Simulation summary

a Ge dangling bond (backed by three Ge) with added O near the interface of GeO2 on Ge(001), 1.4 Å into the Ge from interface 2 | HISS (remark: one site in one model; the site was built around H, so may be tight; a lower structure may be missing; the passivant also bonds to other atoms; not checked against measurements) | reaction energy ΔE for passivation with a reservoir of O₂ molecules (Fermi level in the middle of the germanium band gap, negative when exothermic): -2.08 eV | reaction energy for defect + H₂O → passivated defect + H₂ (negative if exothermic), Fermi level at midgap of Ge: 0.68 eV
complex of O with a Si dangling bond (three Si neighbors) in the vicinity of the Si(001)/HfO₂ interface, in the silicon layer, 0.7 Å away from interface 2 with HfO₂, bottom (001) face | HSE06 (remark: one site in one model; the site was built around H, so may be tight; a lower structure may be missing; the passivant also bonds to other atoms; not checked against measurements) | reaction energy ΔE for passivation with a reservoir of O₂ molecules (Fermi level in the middle of the silicon band gap, negative when exothermic): -4.64 eV | reaction energy for defect + H₂O → passivated defect + H₂ (negative if exothermic), Fermi level at midgap of Si: -2.03 eV
arsenic vacancy with O added, close to the interface between Al₂O₃ and As-terminated GaAs(001), 0.7 Å below the upper Al₂O₃/As-terminated GaAs(001) interface (interface 1), in the GaAs | r²SCAN (remark: one site in one model; includes a wider rearrangement of the stack; the defect moves or rebonds away from this site; not checked against measurements) | defect passivation energy with a reservoir of O₂ molecules and a mid-gap Fermi level in GaAs (negative for an exothermic reaction): -5.00 eV | passivation reaction energy (negative if exothermic) from H2O, releasing H2 (Fermi level at mid-gap of GaAs): -2.52 eV